{"formula": "Sr₂CuGe₂(010)", "sg": "C2/m", "case": "d_slab = 8.7 Å", "xc": "DFT-LDA", "remark": "doubtful: it includes the strain energy of another functional's geometry", "surface energy γ [J m⁻²]": 0.92}
{"formula": "MgNi₆Ga₈(0001)", "sg": "R3̄", "case": "d_slab = 9.6 Å", "xc": "SevenNet-l3i5 (machine-learned potential)", "surface energy γ [J m⁻²]": 1.03}
{"formula": "LaPd5Al2", "sg": "I4/mmm", "case": "(100) surface, 10.4 Å film", "xc": "PET-MAD-S 1.6 (machine-learned potential)", "surface energy γ [J m⁻²]": 1.46}
{"formula": "Pd2Ge", "sg": "I4/mmm", "case": "(100) surface, 13.9 Å film", "xc": "r2SCAN meta-GGA", "surface energy γ [J m⁻²]": 1.17}
{"formula": "Cd₄ZnSSe₄(112̄0)", "sg": "R3m", "case": "d_slab = 6.3 Å", "xc": "HSE06 hybrid DFT", "surface energy γ [J m⁻²]": 0.34}
{"formula": "Ti₂CoNiSi₂(010)", "sg": "Pmc2₁", "case": "d_slab = 13.8 Å", "xc": "HISS", "remark": "doubtful: it includes the strain energy of another functional's geometry", "surface energy γ [J m⁻²]": 2.88}
{"formula": "Au₂Sn₃(101̄1)", "sg": "R3̄c", "case": "d_slab = 11.7 Å", "xc": "r²SCAN+SOC", "remark": "doubtful: it includes the strain energy of another functional's geometry", "surface energy γ [J m⁻²]": 0.51}
{"formula": "MoPt₄(100)", "sg": "I4/m", "case": "d_slab = 12.4 Å", "xc": "MEAM (force field)", "surface energy γ [J m⁻²]": 2.63}
{"formula": "In₄AlAs₃Sb₂(112̄0)", "sg": "R3m", "case": "d_slab = 6.5 Å", "xc": "DFT (PBEsol)", "surface energy γ [J m⁻²]": 0.50}
{"formula": "FePd₃Cu(010)", "sg": "Cmcm", "case": "d_slab = 8.9 Å", "xc": "vdW-DF-C09", "remark": "doubtful: it includes the strain energy of another functional's geometry", "surface energy γ [J m⁻²]": 1.98}
{"formula": "AgCdInS₃(010)", "sg": "Cm", "case": "d_slab = 8.1 Å", "xc": "DFT-LDA", "remark": "doubtful: it includes the strain energy of another functional's geometry", "surface energy γ [J m⁻²]": 0.54}
{"formula": "MgNi", "sg": "P63/mmc", "case": "(10-10) surface, 12.9 Å film", "xc": "DFT (PBEsol)", "surface energy γ [J m⁻²]": 1.58}